* NaLiS2 in P63/mmc, +1.5% biaxial strain in the (0001) plane: PBE strain normal to the (0001) plane -0.664 %
* K₅CuSb₂ in No. 166, +2.4% biaxial strain parallel to (0001): PBEsol strain normal to the (0001) plane -0.353 %
* Hf₅NbC₃N₃ in No. 156, +0.5% biaxial strain parallel to (0001): PBE strain normal to the (0001) plane -0.334 %
* WRh₃ in No. 194, -2% biaxial strain parallel to (0001): PBE strain normal to the (0001) plane 1.413 %